Simulation summary

bare Rh(111), C atom (in CO; bonded to O, and to 3 Rh of the surface; one of 2 alike) of the adsorbed product of the step Co(C5H5)(CO)* → Co(C5H5)* + CO* (earlier: CoCp(CO)2 dissociates at its bond to CO), coverage 1.01 per nm² / r2SCAN+rVV10 (remark: may be in another magnetic state; the product may have lower forms) / bond length C-O 1.19 Å / shortest bond length C-Rh (to the surface) 2.06 Å / longest bond length C-Rh (to the surface) 2.07 Å / height above the adsorbate-free surface's top heavy atom 1.4 Å
clean (110)-oriented In₀.₅Ga₀.₅As surface, C atom (bonded to O and 2 C, and to As of the surface) of intact adsorbed hexafluoroacetylacetone (enol), 0.69 nm⁻² coverage / r2SCAN+rVV10 (remark: the alloy is an ordered stand-in) / bond length C-O 1.39 Å / shortest bond length C-C 1.48 Å / longest bond length C-C 1.54 Å / bond length C-As (to the surface) 2.12 Å / height above the adsorbate-free surface's top heavy atom 1.3 Å
hydroxylated monoclinic ZrO2(-111), with 4.5 bridging OH per nm², C atom (bonded to O and W; one of 6 alike) of intact adsorbed W(CO)6, coverage 0.75 per nm² / r2SCAN+rVV10 / bond length C-O 1.14 Å / bond length C-W 2.05 Å / height above the adsorbate-free surface's top heavy atom 2.5 Å